{"compound": "rhombohedral Al2LaO6Y", "space_group": "R32", "system": "Al-site Si, sublattice concentration 1/8", "method": "r2SCAN+rVV10", "ΔE_sub [eV]": 3.89}